First-principles data

## PVO4 [Cmmm, no. 65]
GGA-PBEsol results
remark: not the ground state
bulk modulus: 264 GPa

## Fe6GaSn [P-6m2, no. 187]
PET-OMat-S (machine-learned potential) results
bulk modulus: 115 GPa

## InAl5P6 [P3m1]
GFN1-xTB (tight binding) results
bulk modulus: 70 GPa

## Y3Sc2InSb6 [P3m1, no. 156]
r2SCAN meta-GGA results
bulk modulus: 63 GPa

## In2GaP3 [P3m1, no. 156]
r2SCAN meta-GGA results
bulk modulus: 73 GPa

## TiSn3S4Se4 [Cm, no. 8]
PET-OMAD-S (machine-learned potential) results
bulk modulus: 37 GPa

## RbLi2BaSe4 [I4mm]
PET-OMat-S (machine-learned potential) results
bulk modulus: 30 GPa

## WV3As4 [P-3m1, no. 164]
PET-MAD-S 1.6 (machine-learned potential) results
bulk modulus: 161 GPa